We ran ωB97M-V//PBE0-D3(BJ) on the gas-phase reaction Si(nPr)F3 → SiHF3 + propene (remark: not checked against measurements) and found that its reaction enthalpy at 298 K is 134.5 kJ/mol, its Gibbs energy of reaction at 298 K and 1 bar is 86 kJ/mol, its Gibbs energy of reaction at 500 K and 1 bar is 51 kJ/mol and its Gibbs energy of reaction at 700 K and 1 bar is 17 kJ/mol.
When the gas-phase reaction MoCpMe(CO)3 + NH3 → MoMe(NH2)(CO)3 + CpH is calculated with r2SCAN-D4//PBE0-D3(BJ) (remark: not checked against measurements), the reaction enthalpy at 298 K is 186.3 kJ/mol.
When the gas-phase reaction SiH3(OCH2CF3) → SiH2 + CF3CH2OH is calculated with ωB97M-V//PBE0-D3(BJ) (remark: not checked against measurements), the reaction enthalpy at 298 K is 304.0 kJ/mol, the Gibbs energy of reaction at 298 K and 1 bar is 256 kJ/mol, the Gibbs energy of reaction at 500 K and 1 bar is 222 kJ/mol and the Gibbs energy of reaction at 700 K and 1 bar is 188 kJ/mol.
When the gas-phase reaction Sb(SiMe3)3 + HF → Sb(SiMe3)2F + SiHMe3 is calculated with r2SCAN-D4//PBE0-D3(BJ) (remark: not checked against measurements), the reaction enthalpy at 298 K is 16.6 kJ/mol.
When the gas-phase reaction Al(Me-amd)I2 → Al(CH3NC(CH3)NCH2)I2 + H (Me-amd: N,N'-dimethylacetamidinate) is calculated with PBE0-D3(BJ) (remark: not checked against measurements), the reaction enthalpy at 298 K is 355.0 kJ/mol and the reaction entropy at 298 K and 1 bar is 104 J/(mol K).
When the gas-phase ligand exchange MoOCl4 + AlI3 → MoOCl3I + AlClI2 is calculated with ωB97M-V//ωB97X-D3(BJ) (remark: not checked against measurements), the reaction enthalpy at 298 K is -10.3 kJ/mol, the Gibbs energy of reaction at 100 °C and 1 bar is -19.6 kJ/mol, the Gibbs energy of reaction at 200 °C and 1 bar is -22.1 kJ/mol, the Gibbs energy of reaction at 300 °C and 1 bar is -24.7 kJ/mol and the Gibbs energy of reaction at 400 °C and 1 bar is -27.2 kJ/mol.
We ran ωB97M(2)//PBE0-D3(BJ) on the gas-phase reaction SiH3(NSi2H6) + H2O → SiH3(OH) + disilazane (NSi2H6: disilylamido) (remark: not checked against measurements) and found that its reaction enthalpy at 298 K is -23.1 kJ/mol.
We ran RPBE//PBE0-D3(BJ) on the gas-phase reaction Al(N(CH3)2)Cl2 → AlHCl2 + CH3NCH2 (remark: not checked against measurements) and found that its reaction enthalpy at 298 K is 141.6 kJ/mol.